Computed values

formula & space group & theory & remark & energy of mixing from Bi3SbSeTe5 and Bi3SbSTe5 in the Cm structure [meV/atom] \\
\hline
Bi6Sb2SeSTe10 & P1 & optB86b-vdW & doubtful: it includes the strain energy of another functional's geometry & 0.049 \\